First-principles data

InGa$_{3}$Te$_{2}$Se$_{2}$ (P3m1), silicon substitutional on gallium (Si$_{Ga}$) (next to 1 Ga and 3 Te), Si doping level: 8.33% | r²SCAN+rVV10 | computed largest E$_{g}$ near the Fermi energy 0.483 eV | computed occupied-unoccupied gap 0.000 eV
L11 NiCu (R-3m), (10-10) surface, 4.3 Å film | PBEsol | average DOS within approximately ±0.2 eV of the Fermi level 1.166 states/eV per atom | near-E$_{F}$ spin polarization -61.69 % | largest atomic spin magnetic moment 0.614 Bohr magnetons